Computed values

formula  symmetry  theory  result
orthorhombic BaLuAuSe3  Cmcm  DFT-HSE06  computed direct band gap 2.19 eV
cubic Rh6Cd2B  Fm-3m  DFT-r2SCAN  E_form -0.17 eV/atom
hexagonal NiV5N4  P-6m2  DFT-PBE  computed band gap 0.00 eV
tetragonal V3Fe4Sn  I4/mmm  DFT-r2SCAN  E_form 0.01 eV/atom
CaScMoO4  Pnma  r2SCAN+U  atomic volume 11.8 Å3/atom
orthorhombic Ta2WB5  Amm2  DFT-PBE  atomic volume 9.8 Å3/atom
tetragonal LiCu2TaTe4  I-42m  r2SCAN+rVV10  computed smallest direct bandgap minus fundamental bandgap of an isolated layer 0.04 eV; IP of the freestanding monolayer 4.99 eV; vacuum potential step across an isolated monolayer 0.00 eV; computed bulk-to-monolayer band-gap widening 0.04 eV; total magnetic moment per area of an isolated single layer 0 μB per nm²
cubic CsFeSiO4  F-43m  r2SCAN+U  atomic volume 18.5 Å3/atom
tetragonal Ta9S  P4/nmm  r2SCAN+rVV10  atomic volume 17.6 Å3/atom
hexagonal Ba2Zn2GaGe  P-6m2  DFT-r2SCAN  atomic volume 28.2 Å3/atom
Ti2Rh4GaSb  P4/mmm  DFT-r2SCAN  mass density 9.80 g/cm³; decomposition energy ΔE_d (compound minus competing phases) 55 meV/atom; atomization energy per atom 5.39 eV/atom; D(E_F) 0.49 per eV per atom
NaLiMnSe2  P3m1  r2SCAN+rVV10  largest atomic magnetic moment 4.22 μ_B; magnetization 0.00 T; energy change from FM to the most stable non-FM ordering -73 meV per magnetic atom
orthorhombic Tl3VO4 (thallium(I) orthovanadate)  Imm2  G0W0 with the Bethe-Salpeter equation (from r2SCAN)  energy of the lowest-lying direct excitonic state at the G₀W₀+BSE level 3.51 eV; computed E_b of the optical-gap exciton 0.50 eV
triclinic Na2Al2Ti2O7  P1  r2SCAN+U  E_form -2.93 eV/atom
tetragonal Mn4FeIr3H  P4/mmm  DFT-r2SCAN  mass density 13.00 g/cm³; decomposition energy ΔE_d (compound minus competing phases) 45 meV/atom; atomization energy per atom 4.90 eV/atom; D(E_F) 0.44 per eV per atom
rhombohedral NaAg3S2  R-3m  DFT-r2SCAN  total magnetic moment per atom 0.00 Bohr magnetons per atom